Sc on Hf's site near the interface of amorphous HfO2 on amorphous SiO2, 0.0 Å into the amorphous HfO2 from interface 2, at a site bonded to 7 O by DFT (r2SCAN) (remark: one site in one model; shallow levels aren't counted; a charge that is stable in HSE06 wasn't tried in r2SCAN) → stable charge q between the valence and conduction band edges of a-HfO2 -1 e
exchange reaction MoO2(CH3)Cl(g) + Al(CH3)3(g) → MoO2(CH3)2(g) + Al(CH3)2Cl(g) by r2SCAN-D4//ωB97X-D3(BJ) (remark: not checked against measurements) → molar reaction enthalpy Δ_rH at T = 298 K -29.6 kJ mol⁻¹